## rhombohedral perovskite LaAlO3, Si–vacancy complex (Si_{Al}–V_{La}), charge -2, atom: Si with 6 O at 1.79 to 1.85 Å, part of the defect
r2SCAN meta-GGA results
Si Bader charge q (ground state): 3.22 e